First-principles data

With rev-vdW-DF2, we obtain for the band of the wag of CH2 bonded to two C (mixed with the bend of CH bonded to two C and Ru; the higher in wavenumber of 2 such; one mode per cell) at the reacting site after the step Ru(chd)(CO)3 → Ru(chd)(CO)2* + CO (chd = 1,3-cyclohexadiene) on α-cristobalite SiO2(101) with 4.9 single silanols per nm² (1.6 nm² cell) (remark: such values missed their lab check in r2SCAN+rVV10; the product may have lower forms) a ν̃_harm of 1297 1/cm.